At the PBEsol+SOC level, cubic MnRhSb [F-43m, #216] shows a D(E) averaged from about 0.2 eV below to about 0.2 eV above EF of 0.666 states/eV per atom, a largest local magnetic moment (spin contribution) of 3.534 μ_B and a maximum on-site orbital magnetic moment (absolute value) of 0.029 μ_B. According to SCAN+rVV10, rhombohedral Sr₃CoRuO₆ [R-3c, #167] has a largest local magnetic moment (spin contribution) of 2.596 μ_B. At the optB88-vdW level, orthorhombic TaMoS₂Se₂ [Pmc2₁, #26] shows a D(E) averaged from about 0.4 eV below to about 0.4 eV above EF of 0.515 states/eV per atom. According to optPBE-vdW, a slab model of the (100) surface of Sc₂Pt₂Ga (~8 Å thick, indexed on the ordered crystal's axes) has a D(E) averaged from about 0.2 eV below to about 0.2 eV above EF of 0.764 states/eV per atom.